Calculated properties

Calculations on trigonal PdPtTeO6 (P-31c) with r2SCAN and HSE06 yield a static dielectric constant ε0 of 10.
Calculations on tetragonal AgInGeSe4 (I-4) (T/K = 600) with r2SCAN+rVV10 yield a Λ_median of heat-carrying phonons of 38 nm, a median phonon group velocity (heat-carrying modes) of 1.8 km s⁻¹ and a median τ of heat-carrying phonons of 21 ps.
With DFT (r2SCAN), we obtain for cubic Sn(SeO3)2 (Pa-3) an average Sn vibrational frequency ωav of 207 cm⁻¹, an average Se vibrational frequency ωav of 250 cm⁻¹ and an average O vibrational frequency ωav of 446 cm⁻¹.
Calculations on monoclinic La3AgO6 (P2/m) with DFT (r2SCAN) yield an E_hull of 0.0 meV/atom, a cohesive energy per atom of 6.03 eV per atom and a ρ_calc of 6.65 g cm⁻³.